We ran r2SCAN-D4//ωB97X-D3(BJ) on the gas-phase dissociation Ir(Me-amd)(cod) → Ir(cod) + Me-amd (Me-amd: N,N'-dimethylacetamidinato, cod: 1,5-cyclooctadiene) (remark: not checked against measurements) and found that its bond dissociation energy D_0 is 4.68 eV. We ran transition-state theory with Eckart tunneling on PBE0-D3(BJ)//ωB97X-D3(BJ) on the gas-phase reaction Si(CH3)3(OCH3) + SiF(OSiH3)3 → SiF(CH3)3 + Si(OCH3)(OSiH3)3 (second reactant: a molecular model of a fluoride; surface modeled: silica) (remark: not checked against measurements) and found that its log10 k at 100 °C (high-pressure limit, k in cm³ molecule⁻¹ s⁻¹) is -31.1, its log10 k at 200 °C (high-pressure limit, k in cm³ molecule⁻¹ s⁻¹) is -28.1, its log10 k at 300 °C (high-pressure limit, k in cm³ molecule⁻¹ s⁻¹) is -26.2 and its log10 k at 400 °C (high-pressure limit, k in cm³ molecule⁻¹ s⁻¹) is -24.8. We ran r2SCAN ΔSCF on r2SCAN+rVV10 geometries on a surface Zn atom (bonded to 3 O, and to N of the adsorbate; 0.7 Å below the adsorbate-free surface's top heavy atom) beside the adsorbed product of the step O-H* + Zr(NMe2)4 → O-Zr(NMe2)3* + HNMe2 on hydroxylated wurtzite ZnO(0001) with a bridging OH density of 5.6 × 10¹⁴ cm⁻² (coverage 0.92 per nm²) (remark: its lab check passed, but had no case like this; the slab has an unscreened polarization field; the slab's own field lowers the top's lines by roughly 0.2 eV against the substrate's; the product may have lower forms) and found that its Zn 2p3/2 relative binding energy (substrate line set to zero) is 0.00 eV and its initial-state component of the Zn 2p3/2 binding energy shift with respect to the substrate line is -0.30 eV. We ran RPBE ΔSCF on r2SCAN+rVV10 geometries on a Ge atom (bonded to 4 C) of gaseous tetraethylgermane (GeEt4) (isolated molecule) (remark: a 3p hole stands in for the 3d one) and found that its Ge 3d5/2 BE (vs. E_vac, one-point calibration to experiment) is 34.92 eV and its Ge 3d5/2 core-level shift with respect to Ge bound to 4 H atoms in gaseous GeH4 is -1.93 eV. We ran r2SCAN+rVV10 on the reaction Ru(cymene)(chd) → Ru(cymene)* + chd (Ru(cymene)(chd) = (1,3-cyclohexadiene)(p-cymene)ruthenium) on amorphous Al2O3 with 7.2×10¹⁴ OH/cm² (1.11 nm² cell) (remark: crowded by its periodic images; one patch of a glass that a learned potential made; the saddle may be that of another motion; the slab has a lower form) and found that its dTS(Ru–O) of the bond formed in the reaction is 2.78 Å, its smallest of the 4 scissile ruthenium–carbon bond distances at the transition state is 2.08 Å, its longest of the 4 scissile Ru–C bond lengths in the TS geometry is 3.24 Å and its lower bound on the imaginary frequency along the reaction coordinate at the transition state is 71 1/cm. We ran DFT (r2SCAN) on the recoil ejection of Cl from the surface of hydrogen-terminated silicon (100)-(2×1) with singly capped dimer atoms, modified by adding 0.8 × 10¹⁴ cm⁻² of HCl (kick along the outward normal to the Cl atom, which has 1 Cl-Si bond to the surface and is outermost, 1.18 nm² cell at 0 K) (remark: this method missed its lab check on differences between elements' cohesive energies) and found that its unrelaxed removal energy of neutral Cl (all atoms fixed) is 4.14 eV. We ran RPBE//rev-vdW-DF2 on loss of the cyclic CH2CHCHCHCHCH ligand from adsorbed Ru(cyclo-CH2CHCHCHCHCH) to the Ru(10-11) surface, leaving Ru* (remark: the barrier may be too low, as DFT didn't follow the whole path) and found that its ETS − EIS, with the adsorbed reactant as initial state is 0.77 eV. We ran r2SCAN+rVV10 on a 3-atom Fe cluster on monolayer WSe2 (lowest heaped or upright form) and found that its minimum Fe-Fe interatomic distance in the cluster is 2.25 Å, its shortest distance to a surface Se atom is 2.28 Å, its total Bader charge of the cluster is 0.68 e, its sum of the Hirshfeld spin moments of the cluster atoms is 8.4 Bohr magnetons and its E_adh (vs. isolated cluster at its as-adsorbed geometry, positive if bound) is 1.86 eV. When SiH2(NHtBu)2 adsorbed on fluorinated monoclinic ZrO2(-111), with 18.0 F per nm² (coverage 0.75 per nm², intact) is calculated with rev-vdW-DF2//r2SCAN+rVV10 (remark: not checked against measurements; the surface is metastable, as it has a lower form; a bond of the surface opens), the E_ads (negative for stable adsorption) is -0.92 eV. We ran TASK on r2SCAN geometries on InGaZnO4 (space group R3m) doped with 3.1×10²¹ cm⁻³ Sb on 25% of the Ga sites (crystal with Ga and Zn in separate layers, periodic array of neutral dopants, at the undoped r2SCAN lattice, no spin-orbit coupling) (remark: not checked against measurements) and found that its VBM shift upon doping, with host-core alignment is 0.030 eV, its remaining spectral weight at the top of the valence band is 86 % and its Sb character of the VBM is 0.3 %. We ran ωB97M-V//ωB97X-D3(BJ) on gaseous Co(tmeda) (name: (tetramethylethylenediamine)cobalt) (remark: the doublet is spin-contaminated, so the true gap may differ much; a ground state's spin is unsure) and found that its electronic energy of the doublet relative to the quartet is 0.11 eV. When gaseous IrBr4 (name: iridium tetrabromide) is calculated with B2GP-PLYP-D3(BJ)//ωB97X-D3(BJ) (remark: not checked against measurements), the negative-ion vertical detachment energy is 4.37 eV.